| compound | symmetry | measured | theory | result |
|---|---|---|---|---|
| LuPdZnAl | F4̄3m | - | PBE | ρ 8.857 g/cm3; average nearest-neighbour interatomic distance 2.834 angstrom; cell parameter a 6.544 angstrom; mean distance between the lutetium site and the 8 closest atoms 2.834 angstrom |
| β-magnesium hydride | Pa3̄ | MgH2 (tetragonal, P42/mnm): density 1.45 g/cm³ (298 K) | r2SCAN | ρ 1.607 g/cm3; average nearest-neighbour interatomic distance 1.951 angstrom; cell parameter a 4.774 angstrom; smallest separation between any magnesium atom and another atom 1.951 angstrom |